First-principles data

crystal & space group & system & functional & result \\
\hline
scandium sesquisulfide & R-3, #148 & 0.5 GPa & r2SCAN+D3(BJ) & lowest zone-centre optic mode frequency (negative when imaginary) 131.5 cm-1; mean clamped-ion dielectric constant 7.091; orientationally averaged refractive index in the long-wavelength limit 2.663; double refraction (n$_e$ − n$_o$) -0.120 \\
wolframite-type scandium tantalate & - & -1% strain applied along the [010] axis & DFT-r2SCAN & lowest zone-centre optic mode frequency (negative when imaginary) 116.0 cm-1; mean clamped-ion dielectric constant 4.670; orientationally averaged refractive index in the long-wavelength limit 2.161 \\